{"compound": "reduced-density amorphous InGaZnO4 (ρ = 4.75 g cm⁻³)", "system": "Zn atom (neighbours O at 1.98, 2.00, 2.02 and 2.02 Å; nearest metal Zn at 2.78 Å; 5.06 Å from the defect) at an O vacancy (charge +1; the missing O was bonded to 1 In, 1 Ga and 1 Zn; nearest metals In at 1.8 Å, Zn at 2.0 Å, Ga at 2.8 Å, In at 3.6 Å and Zn at 4.0 Å)", "method": "HSE06 on r2SCAN geometries", "remark": "not checked against measurements; a learned potential made the glass; the isotropic part lacks core polarization; this form is never the stable one in HSE06", "isotropic ⁶⁷Zn hyperfine coupling [MHz]": 3.6, "principal ⁶⁷Zn hyperfine value (smallest in size) [MHz]": 2.8, "principal ⁶⁷Zn hyperfine value (middle in size) [MHz]": 3.0, "principal ⁶⁷Zn hyperfine value (largest in size) [MHz]": 5.0}